- KSr(BH₄)₃ (space group No. 33): r²SCAN + spin-orbit coupling VB spin splitting 2 meV, CB spin splitting 4 meV
- AgRhSe₂ (space group No. 166): r²SCAN + spin-orbit coupling VB spin splitting 0.00 meV, coefficient α of the SOC-induced valence-band spin splitting 0.00 eV Å, CB spin splitting 0.00 meV, spin-splitting parameter α of the conduction band 0.00 eV Å
- Rb₆CdBr₈ (space group No. 225): r²SCAN + spin-orbit coupling VB spin splitting 0.00 meV, coefficient α of the SOC-induced valence-band spin splitting 0.00 eV Å, CB spin splitting 0.00 meV, spin-splitting parameter α of the conduction band 0.00 eV Å
- TlPt₂S₃ (space group No. 164): r²SCAN + spin-orbit coupling VB spin splitting 0.00 meV, coefficient α of the SOC-induced valence-band spin splitting 0.00 eV Å, CB spin splitting 0.00 meV, spin-splitting parameter α of the conduction band 0.00 eV Å
- Cs2SnI3Cl (space group Immm): r²SCAN + spin-orbit coupling VB spin splitting 0.00 meV, coefficient α of the SOC-induced valence-band spin splitting 0.00 eV Å, CB spin splitting 0.00 meV, spin-splitting parameter α of the conduction band 0.00 eV Å
- Mg(NH₃)₂Cl₂ (diamminemagnesium chloride) (space group No. 12): r²SCAN + spin-orbit coupling VB spin splitting 0.00 meV, coefficient α of the SOC-induced valence-band spin splitting 0.00 eV Å, CB spin splitting 0.00 meV, spin-splitting parameter α of the conduction band 0.00 eV Å
- LuZn₃As₃ (space group No. 194): r²SCAN + spin-orbit coupling VB spin splitting 0.00 meV, coefficient α of the SOC-induced valence-band spin splitting 0.00 eV Å, CB spin splitting 0.00 meV, spin-splitting parameter α of the conduction band 0.00 eV Å
- C₆H₄BO₂Br (space group No. 15): r²SCAN + spin-orbit coupling VB spin splitting 0.00 meV, coefficient α of the SOC-induced valence-band spin splitting 0.00 eV Å, CB spin splitting 0.00 meV, spin-splitting parameter α of the conduction band 0.00 eV Å
- Sr₅ZrTi₄O₁₅ (space group No. 65): r²SCAN + spin-orbit coupling VB spin splitting 0.00 meV, coefficient α of the SOC-induced valence-band spin splitting 0.00 eV Å, CB spin splitting 0.00 meV, spin-splitting parameter α of the conduction band 0.00 eV Å
- Ce₂TaNbN₆ (space group No. 14): r²SCAN + spin-orbit coupling VB spin splitting 0.00 meV, coefficient α of the SOC-induced valence-band spin splitting 0.00 eV Å, CB spin splitting 0.00 meV, spin-splitting parameter α of the conduction band 0.00 eV Å
- SiCl₂ (silicon(II) chloride) (space group No. 62): r²SCAN + spin-orbit coupling VB spin splitting 0.00 meV, coefficient α of the SOC-induced valence-band spin splitting 0.00 eV Å, CB spin splitting 0.00 meV, spin-splitting parameter α of the conduction band 0.00 eV Å
- C₁₄H₂₀Br₃IN₂ (space group No. 15): r²SCAN + spin-orbit coupling VB spin splitting 0.00 meV, coefficient α of the SOC-induced valence-band spin splitting 0.00 eV Å, CB spin splitting 0.00 meV, spin-splitting parameter α of the conduction band 0.00 eV Å